According to PBEsol, a single Al adatom at an A-type step on Al(111) with Mn in every other edge site (remark: the same calculation in r2SCAN+rVV10 missed its lab check on barriers; the added element's arrangement is assumed) has a barrier for descending the step by a hop, from its upper edge of 0.001 eV and a barrier for descending the step by exchange, from its upper edge of 0.001 eV.